{"compound": "HgGa4P4Se", "space_group": "R3m, rhombohedral", "method": "SCAN", "remark": "doubtful: it includes the strain energy of another functional's geometry", "enthalpy of formation [eV atom⁻¹]": -0.38}
{"compound": "CdZn3Se3Te", "space_group": "R3m, rhombohedral", "method": "DFT (r2SCAN)", "enthalpy of formation [eV atom⁻¹]": -0.73}
{"compound": "MoRu4Co", "space_group": "R3, rhombohedral", "method": "DFT (PBEsol)", "enthalpy of formation [eV atom⁻¹]": 0.02}
{"compound": "Sr2Mg2SiGe", "space_group": "Pmc21", "method": "DFT (r2SCAN)", "enthalpy of formation [eV atom⁻¹]": -0.55}
{"compound": "ZnAl2S4", "space_group": "R-3m, rhombohedral", "method": "rVV10", "enthalpy of formation [eV atom⁻¹]": -1.07}
{"compound": "ScNi4Zn", "space_group": "F-43m, cubic", "method": "hybrid DFT (HSE06)", "enthalpy of formation [eV atom⁻¹]": -0.34}
{"compound": "CsNa2LaCl6", "space_group": "R3, rhombohedral", "method": "DFT (r2SCAN)", "enthalpy of formation [eV atom⁻¹]": -2.38}
{"compound": "V2CGe MAX phase", "method": "DFT-LDA", "remark": "doubtful: it includes the strain energy of another functional's geometry", "enthalpy of formation [eV atom⁻¹]": -0.57}
{"compound": "Ag3TiRh4", "space_group": "P4/mmm, tetragonal", "method": "PET-OMAD-S (machine-learned potential)", "enthalpy of formation [eV atom⁻¹]": -0.03}
{"compound": "NbVO5", "space_group": "Pmn2_1, orthorhombic", "method": "rVV10", "enthalpy of formation [eV atom⁻¹]": -2.62}
{"compound": "LaSc3InN5", "space_group": "Imm2, orthorhombic", "method": "hybrid DFT (HSE06)", "enthalpy of formation [eV atom⁻¹]": -1.35}
{"compound": "Ca4YScSe6", "space_group": "C2/m, monoclinic", "method": "BEEF-vdW", "enthalpy of formation [eV atom⁻¹]": -1.89}
{"compound": "Hg2GeTe4", "space_group": "I-4", "method": "MACE-MPA-0+D3(BJ) (machine-learned potential)", "enthalpy of formation [eV atom⁻¹]": -0.07}
{"compound": "Ti2NbAl9", "space_group": "Fmmm, orthorhombic", "method": "BEEF-vdW", "enthalpy of formation [eV atom⁻¹]": -0.42}
{"compound": "Mg3CdO2S2", "space_group": "C2, monoclinic", "method": "r²SCAN-L", "remark": "doubtful: it includes the strain energy of another functional's geometry", "enthalpy of formation [eV atom⁻¹]": -1.84}
{"compound": "TaNb3Pd8", "space_group": "C2/m, monoclinic", "method": "revTPSS", "remark": "doubtful: it includes the strain energy of another functional's geometry", "enthalpy of formation [eV atom⁻¹]": -0.45}